First-principles data

elementary step SiH₂Br₂* + * → SiHBr₂* + H* on Mo(321) by harmonic transition-state theory on rev-vdW-DF2 (remark: this method missed its lab check on barriers; the path may rise further; it probably has a faster way to split; only an estimate, as no saddle converged; a reactant or product has no intact minimum) => log10 of the forward rate constant in s⁻¹ (200 °C) 9.7, log10 of the forward rate constant in s⁻¹ (300 °C) 10.2, log10 of the forward rate constant in s⁻¹ (400 °C) 10.6, log10 of the reaction probability per collision from the gas (300 °C) 0.0
reaction [CH3][N]1[Si]2[N]([CH3])[C]12[CH3]* → cyclo[C(CH3)(NCH3)N(CH3)Si]* on Ru(10-11) by harmonic transition-state theory on RPBE//rev-vdW-DF2 (remark: a bond is so stretched that an adsorbate may be little more than its pieces; further bonds break past the saddle) => log10 of the forward rate constant in s⁻¹ (200 °C) 13.0, log10 of the forward rate constant in s⁻¹ (300 °C) 13.1, log10 of the forward rate constant in s⁻¹ (400 °C) 13.1